DFT results

| Formula | Space group | Method | Heat of formation [eV atom⁻¹] |
|---|---|---|---|
| Cu2GeSiO6 | Pmmn | r²SCAN+U | -1.81 |
| rhombohedral BiAl₅P₄ | #166 | r²SCAN+rVV10 | -0.32 |